Simulation summary

r²SCAN gives the (100) facet of Zn$_{3}$Zr$_{2}$ (space group Fdd2) (4.6 Å thick film) an E$_{surf}$ of 1.7 J m-2.

HSE06 gives the (11-20) surface of CsRhSe2 (space group R3m) (3.9 Å film) (remark: doubtful: it includes the strain energy of another functional's geometry) an E$_{surf}$ of 0.4 J m-2.

PBEsol predicts that the (001) surface of monoclinic NaSbS2 (space group C2/c) (11.3 Å film) has an E$_{surf}$ of 0.2 J m-2.

LDA predicts that the (110) facet of CuMoTi$_{2}$ (space group P4/mmm) (8.9 Å thick film) (remark: doubtful: it includes the strain energy of another functional's geometry) has an E$_{surf}$ of 2.5 J m-2.

r²SCAN predicts that the (11-20) surface of LaHfAs2 (space group R-3m) (10.0 Å film) has an E$_{surf}$ of 1.3 J m-2.

PET-OMAD-S (machine-learned potential) gives the (11-20) facet of Al$_{3}$CuPt (space group P3m1) (4.2 Å thick film) an E$_{surf}$ of 1.3 J m-2.

r2SCAN+rVV10+SOC predicts that the (100) facet of Cu$_{5}$GePt$_{2}$ (space group Pbam) (13.1 Å thick film) (remark: doubtful: it includes the strain energy of another functional's geometry) has an E$_{surf}$ of 2.1 J m-2.

MACE-MPA-0 (machine-learned potential) gives the (100) facet of Sc$_{5}$SnTe$_{5}$ (space group C2/m) (6.1 Å thick film) an E$_{surf}$ of 0.9 J m-2.

vdW-DF-C09 gives the (001) surface of CrCoP (space group Pnma) (9.9 Å film) (remark: doubtful: it includes the strain energy of another functional's geometry) an E$_{surf}$ of 2.9 J m-2.

MACE-MPA-0 (machine-learned potential) gives the (10-10) surface of NaLuO2 (space group R-3m) (4.8 Å film) an E$_{surf}$ of 1.7 J m-2.

LDA predicts that the (010) surface of Rb2Na3Br5 (space group C2/m) (6.7 Å film) (remark: doubtful: it includes the strain energy of another functional's geometry) has an E$_{surf}$ of 0.4 J m-2.

PBEsol+D3 predicts that the (010) facet of Ag$_{2}$In$_{2}$S$_{5}$Zn (space group Cm) (6.0 Å thick film) (remark: doubtful: it includes the strain energy of another functional's geometry) has an E$_{surf}$ of 0.8 J m-2.

HSE06 gives the (110) surface of LaAuIn (space group Pnma) (8.1 Å film) (remark: doubtful: it includes the strain energy of another functional's geometry) an E$_{surf}$ of 1.1 J m-2.

MEAM (force field) predicts that the (100) facet of Cu$_{4}$Pt$_{3}$ (space group I4/mmm) (4.1 Å thick film) has an E$_{surf}$ of 1.7 J m-2.

r²SCAN gives the (10-11) facet of AlCu$_{4}$ (space group P-3m1) (9.0 Å thick film) an E$_{surf}$ of 1.5 J m-2.

SG4 gives the (0001) facet of Ir$_{3}$Ti (space group P6$_{3}$/mmc) (8.8 Å thick film) (remark: doubtful: it includes the strain energy of another functional's geometry) an E$_{surf}$ of 2.8 J m-2.

PBEsol predicts that the (100) facet of CuSbSe (space group Pmn2$_{1}$) (9.6 Å thick film) has an E$_{surf}$ of 0.6 J m-2.

r2SCAN+SOC gives the (100) facet of Se$_{5}$SiY$_{5}$ (space group C2/m) (12.1 Å thick film) (remark: doubtful: it includes the strain energy of another functional's geometry) an E$_{surf}$ of 1.3 J m-2.

PBEsol predicts that the (100) surface of Sr2Cu2CoO2Se2 (space group I4/mmm) (5.8 Å film) has an E$_{surf}$ of 0.9 J m-2.

PET-OMAD-S (machine-learned potential) gives the (100) facet of Al$_{5}$AuIrLa (space group Imm2) (10.3 Å thick film) an E$_{surf}$ of 1.3 J m-2.

PBEsol gives the (010) facet of Au$_{2}$BaMg$_{5}$ (space group Immm) (12.4 Å thick film) an E$_{surf}$ of 0.8 J m-2.

r²SCAN gives the (010) surface of YSeO3F (space group P21/m) (3.5 Å film) an E$_{surf}$ of 0.6 J m-2.

vdW-DF-C09 gives the (11-20) surface of Ba2AuCuAs2 (space group P-6m2) (8.8 Å film) (remark: doubtful: it includes the strain energy of another functional's geometry) an E$_{surf}$ of 1.0 J m-2.

HSE06 predicts that the (11-20) facet of ordered InP$_{0.6}$As$_{0.4}$ (space group R-3m) (7.8 Å thick film) (remark: doubtful: it includes the strain energy of another functional's geometry) has an E$_{surf}$ of 0.5 J m-2.

HISS predicts that the (10-10) facet of In$_{2}$Rh (space group P-62m) (19.2 Å thick film) (remark: doubtful: it includes the strain energy of another functional's geometry) has an E$_{surf}$ of 1.1 J m-2.

PBEsol gives the (100) facet of Ir$_{2}$Si$_{2}$Sr (space group P4/nmm) (8.3 Å thick film) an E$_{surf}$ of 1.5 J m-2.

r²SCAN gives the (11-20) facet of potassium hexafluoroplatinate(V) (KPtF$_{6}$) (space group R-3m) (3.8 Å thick film) an E$_{surf}$ of 0.1 J m-2.

MACE-MPA-0 (machine-learned potential) predicts that the (11-20) facet of Cu$_{3}$Ir (space group R-3m) (7.8 Å thick film) has an E$_{surf}$ of 1.8 J m-2.

MACE-MPA-0 (machine-learned potential) predicts that the (101) surface of HfTa5Mo4 (space group P4/mmm) (9.5 Å film) has an E$_{surf}$ of 2.9 J m-2.

LDA predicts that the (10-10) facet of LiRhSe$_{2}$ (space group P-3m1) (16.3 Å thick film) (remark: doubtful: it includes the strain energy of another functional's geometry) has an E$_{surf}$ of 0.9 J m-2.

r²SCAN gives the (100) facet of CoRh$_{4}$ (space group C2/m) (11.4 Å thick film) (remark: doubtful: it includes the strain energy of another functional's geometry) an E$_{surf}$ of 2.6 J m-2.

HSE12s predicts that the (010) surface of Sr6SeTe5 (space group C2/m) (20.8 Å film) (remark: doubtful: it includes the strain energy of another functional's geometry) has an E$_{surf}$ of 0.6 J m-2.